Simulation summary

PBEsol ΔSCF on r2SCAN geometries predicts that a substitutional Sb atom next to a substitutional N atom in diamond-cubic germanium (at the measured lattice, charge 0, atom: N with 3 Ge at 1.94 to 1.95 Å, part of the defect) (remark: such values missed their lab check; one k-point can split like atoms by about 0.3 eV) has a N 1s binding energy minus that of nitrogen substituting for germanium in charge state -1 of 0.20 eV.

HSE06 on r2SCAN geometries gives bulk GaN (P63mc) in which chlorine occupies 2.78% of the nitrogen positions (impurity density 1.2×10²¹ cm⁻³) (regularly spaced neutral dopants, constrained to the pristine r2SCAN cell, no SO coupling) (remark: not checked against measurements) a number of free electrons donated by each dopant atom of 2 and a calculated EC − EV of the undoped host of 3.199 eV.

r2SCAN+rVV10 predicts that an α-In2Se3-type monolayer of GaInS3 (S-Ga-S-In-S from the bottom) (the polar form is the one with its fourfold metal below, in a form that is polar, but stacked as AbBaC, on its own relaxed lattice) (remark: not checked against measurements) has an E − E_polar of 3.15 meV per 5-atom cell.

DD-r2SCAN predicts that a substitutional Sb atom next to a substitutional Pt atom in silicon-I (lowest-energy configuration for each charge state) (remark: the spin is unsure) has a minimum principal component of the elastic dipole tensor, charge state -1, Fermi level at the valence band maximum (positive for expansion) of -3.3 eV, a median eigenvalue of Pij for q = -1 and EF = Ev (positive = lattice expansion) of 11.1 eV and a P1 in the -1 charge state for EF = Ev (elastic dipole principal values ordered P1 ≥ P2 ≥ P3, positive for dilatation of the crystal) of 11.6 eV.

PBEsol predicts that O atoms dispersed at random in the lattice interstices of Al3Ni2 (P-3m1, no. 164) (12.0 per 100 lattice sites, begun near sites of Ni, with those atoms pushed between the sites instead) (remark: not fully relaxed) has a mass per unit volume of 4.99 g/cm³ and a volume dilatation referred to a perfect lattice of as many sites (uncertain by no less than 0.5 percentage points) of 2.7 %.

HSE06 gives an Y substitutional on Zr next to a Mg substitutional on Zr in monoclinic zirconium dioxide (lowest-energy configuration for each charge state) (remark: the pair may not be bound; its two charges lie on unlike sites or axes; not checked against measurements) a (-1/-3) charge transition level above the VBM at -1.5% hydrostatic volume change of 1.657 eV, a (-1/-3) charge transition level above the VBM at +1.5% hydrostatic volume change of 1.598 eV, a Fermi level above EV at which the stable charge state changes between -1 and -3, with -2% biaxial strain in the (001) plane of 1.761 eV, a Fermi level above EV at which the stable charge state changes between -1 and -3, with +2% biaxial strain in the (001) plane of 1.571 eV, a (-1/-3) charge transition level above the VBM at -1% strain under uniaxial stress along [100] of 1.644 eV and a (-1/-3) charge transition level above the VBM at +1% strain under uniaxial stress along [100] of 1.611 eV.

PBE0-D3(BJ) on r2SCAN+rVV10 geometries predicts that the reaction Si-O + HCl → Si-Cl + H-O of one molecule with one Si-O bond in amorphous SiOₓ with x = 1.5 (modelled as Si44O66) (at one 1.66 Å bond picked for a low transition state, with the attacked Si bonded to 2 O and 2 Si, and the leaving O to 2 Si at an angle of 145° to the bond) (remark: the same calculation in r2SCAN+rVV10 missed its lab check on reaction energies; the glass is a bond-switching model) has an energy of reaction from the separated gas molecule and glass, negative when energetically favored of -0.08 eV.

harmonic transition-state theory on optB88-vdW//rev-vdW-DF2 predicts that the reaction Mo(CH2CHCH2)Cp(CO)* → Mo(CH2CHCH2)(CO)* + (Cp)* on Mo(321) (remark: the same calculation in rev-vdW-DF2 missed its lab check on barriers; an adsorbate's ring lies on the surface, and has nearly left its metal; the saddle is mainly another motion than the bond's breaking) has a log10 of the forward rate constant in s⁻¹ at 200 °C of 10.9, a log10 of the forward rate constant in s⁻¹ at 300 °C of 11.2 and a log10 of the forward rate constant in s⁻¹ at 400 °C of 11.5.

PBEsol predicts that the band of the torsion of OH bonded to Si (one mode per cell) at the reacting site before the step Hf-O-H* + SiH(NMe2)3 → Hf-O-SiH(NMe2)2* + HNMe2 (earlier: HfCl4 binds at O-H and loses Cl as HCl, then H2O replaces the grafted group's Cl with OH, releasing HCl (three times)) on hydroxylated α-cristobalite SiO2(101) (single silanols, 4.9 OH/nm²) (cell area 1.6 nm²) (remark: not checked against measurements) has an IR intensity per cell from the dynamic dipole normal to the surface of 4.4 km/mol.

r2SCAN gives the bound P–vacancy pair, with the vacancy on the Si site, in tantalum disilicide (P6222, no. 180) (5 Ta and 7 Si around the P atom, energy to form the vacancy counted, P2 gas as the P source, removed Si placed in a pure Si reservoir) (remark: not checked against measurements) a solution energy E_sol excluding zero-point energy of -0.91 eV and a solution energy E_sol including zero-point energy of -0.88 eV.

BEEF-vdW on rev-vdW-DF2 geometries predicts that an ordered monolayer of the thiol C4H10S (R-SH → RS* + H*, R = butyl, H* on a surface anion) on unmodified RuO2 (110) surface (coverage 2.55 molecules nm⁻², 1 per surface cell) (remark: this kind of calculation missed its lab check; r2SCAN+rVV10's magnetism here may be an artefact; such changes were mostly too negative; without spin, though the layer may be magnetic) has an overlayer-induced change in work function ΔW of -0.83 eV.

r2SCAN molecular dynamics gives one impact of a neutral 25 eV Ar atom on F/W(110) with 14.2 F per nm² added to the bare surface (incident along the surface normal, path 1.68 Å from F at 1.6 Å above the top and 1.37 Å from F at 1.3 Å above the top, substrate at 0 K, depths relative to the highest host atom, positive downward) (remark: one trajectory, not a mean) an instantaneous separation r between the projectile and its nearest neighbour at 44.2 fs of 1.99 Å, an instantaneous separation r between the projectile and its nearest neighbour at 63.5 fs of 1.98 Å, an instantaneous separation r between the projectile and its nearest neighbour at 77.5 fs of 2.39 Å, an instantaneous separation r between the projectile and its nearest neighbour at 90.9 fs of 2.67 Å, an instantaneous separation r between the projectile and its nearest neighbour at 103.8 fs of 3.07 Å and an instantaneous separation r between the projectile and its nearest neighbour at 116.7 fs of 3.44 Å.

HSE06 gives a Li substitutional on Al next to a Ga substitutional on Al in wurtzite aluminum nitride (charge 0, spin 1, about Cs symmetry, nucleus: Al with 4 N at 1.87 to 1.92 Å, 1.92 Å from the atom with the most spin) (remark: the isotropic part lacks core polarization) an aluminum-27 A-tensor principal value closest to zero of -10.6 MHz, a principal ²⁷Al hyperfine coupling of second-largest magnitude of -12.4 MHz and a principal ²⁷Al hyperfine coupling of largest magnitude of -12.6 MHz.

HSE06-D3(BJ)//r2SCAN+rVV10 gives the reaction Sr* + 2 F* + HBr(g) → Sr vacancy + SrFBr(g) + HF(g) at a top Sr atom (originally bonded to 7 F) on SrF2(111) facet (1.29 nm² surface cell) (remark: r2SCAN+rVV10 missed its lab check on which materials etch) an energy of the overall reaction per atom removed of 6.12 eV.

r2SCAN on HSE06 geometries predicts that an Au substitutional on Ga in wurtzite gallium(III) nitride (charge +1, spin 3/2, about C3v symmetry, nucleus: Ga with 4 N at 1.93 to 1.95 Å, 3.24 Å from the atom with the most spin, mean of 6 alike) (remark: the isotropic part lacks core polarization; in a test radical the isotropic part was over 25% off the all-electron value) has an isotropic hf interaction constant a of ⁶⁹Ga of -20.0 MHz and a Ga-69 dipolar hyperfine constant A_dip (A∥ = A_iso + 2A_dip) of -0.72 MHz.

harmonic transition-state theory on optB88-vdW//rev-vdW-DF2 predicts that the reaction Al(N(CH3)2)3* → Al(N(CH3)2)2* + N(CH3)2* on Al-terminated RuAl(100) precovered with 14.9 Al per nm² (1.61 nm² cell) (remark: the same calculation in rev-vdW-DF2 missed its lab check on clean surfaces' barriers; the surface itself rearranges; the layer is metastable; may be too fast, as any rise to the separated fragments isn't counted) has a log10 of the forward rate constant in s⁻¹ at 200 °C of 3.2, a log10 of the forward rate constant in s⁻¹ at 300 °C of 5.0 and a log10 of the forward rate constant in s⁻¹ at 400 °C of 6.3.